Simulation summary

Formula; Space group; Method; Electron effective mass m* [m0]
monoclinic K2Ce2CoO6; C2/m; r²SCAN+U; 25.00